{"formula": "WHfS4", "sg": "Cmm2, No. 35", "xc": "HSE06+D3(BJ)", "DOS within ~0.4 eV of EF [states/eV per atom]": 0.344}